DFT results

Within HSE06 (partly with r2SCAN force constants) + T-matrix and Boltzmann transport, a F$_\text{C}$ center in 4H-SiC (4H, C(h) site, q = -1, F off-center, no phonon–carrier scattering, defect density 1e20 cm⁻³, orientational average) (remark: the same calculation in r2SCAN missed its lab check on dopants that give free carriers; the defect's scattering is probably a little low; from a small supercell, whose images affect the defect strongly) is found to have a lattice thermal conductivity κ$_L$ at room temperature including only the force-constant perturbation of the defect of 181 W/m-K.